Simulation summary

AlGaIn₂P₄ (space group Pm) | GGA-PBEsol (remark: doubtful) | relative permittivity ε_r (electronic contribution, averaged over directions): 10.37 | n_avg (long-wavelength limit, mean over directions): 3.220
LiNbO3-type GeO₃Zn | GGA-PBEsol | relative permittivity ε_r (electronic contribution, averaged over directions): 4.793 | n_avg (long-wavelength limit, mean over directions): 2.189
GaInO₃ (space group R32) | GGA-PBEsol | relative permittivity ε_r (electronic contribution, averaged over directions): 4.804 | n_avg (long-wavelength limit, mean over directions): 2.192
Cu₃NaSe₄Ti (space group P-43m) | GGA-PBE | relative permittivity ε_r (electronic contribution, averaged over directions): 6.727 | n_avg (long-wavelength limit, mean over directions): 2.594 | optical birefringence (extraordinary minus ordinary): 0.000
CdMg₂O₄Zn (space group C2/m) | GGA-PBEsol | relative permittivity ε_r (electronic contribution, averaged over directions): 4.369 | n_avg (long-wavelength limit, mean over directions): 2.090
CsK3I2Br2 (space group I4/mmm) | GGA-PBE | relative permittivity ε_r (electronic contribution, averaged over directions): 2.614 | n_avg (long-wavelength limit, mean over directions): 1.617 | optical birefringence (extraordinary minus ordinary): -0.009
Hf₂O₈SiSn (space group Pmmm) | GGA-PBE | relative permittivity ε_r (electronic contribution, averaged over directions): 4.518 | n_avg (long-wavelength limit, mean over directions): 2.126
BaSrHfZrO6 (space group Cm) | GGA-PBEsol | relative permittivity ε_r (electronic contribution, averaged over directions): 4.699 | n_avg (long-wavelength limit, mean over directions): 2.168
TlInF6 (space group R-3) | GGA-PBE | relative permittivity ε_r (electronic contribution, averaged over directions): 2.608 | n_avg (long-wavelength limit, mean over directions): 1.615
Al₂GaInO₆ (space group R3) | GGA-PBEsol | relative permittivity ε_r (electronic contribution, averaged over directions): 3.952 | n_avg (long-wavelength limit, mean over directions): 1.988 | optical birefringence (extraordinary minus ordinary): -0.045
AlGaIn₂O₆ (space group R3) | GGA-PBEsol | relative permittivity ε_r (electronic contribution, averaged over directions): 4.445 | n_avg (long-wavelength limit, mean over directions): 2.108 | optical birefringence (extraordinary minus ordinary): -0.062
wolframite-type ScTaO4 (space group P2/c) | GGA-PBEsol | relative permittivity ε_r (electronic contribution, averaged over directions): 5.145 | n_avg (long-wavelength limit, mean over directions): 2.268
ZnCdC2O6 (space group R-3) | GGA-PBE | relative permittivity ε_r (electronic contribution, averaged over directions): 3.378 | n_avg (long-wavelength limit, mean over directions): 1.838 | optical birefringence (extraordinary minus ordinary): -0.254
KRbS₃ (space group Cmc2₁) | GGA-PBEsol | relative permittivity ε_r (electronic contribution, averaged over directions): 4.212 | n_avg (long-wavelength limit, mean over directions): 2.052
Br₄Cl₂Rb₂Sn (space group I4/mmm) | GGA-PBEsol | relative permittivity ε_r (electronic contribution, averaged over directions): 3.378 | n_avg (long-wavelength limit, mean over directions): 1.838
Al₄P₃Sb (space group Pmm2) | GGA-PBE (remark: doubtful) | relative permittivity ε_r (electronic contribution, averaged over directions): 9.329